Computed values

scandium at the symmetric [-111] tilt boundary Σ13 (431) of bcc molybdenum, 0.99 solute atoms per nm² by r²SCAN (remark: this method missed its lab check) => segregation energy from its most stable site in bulk Mo (negative if bound) (most stable site) -0.73 eV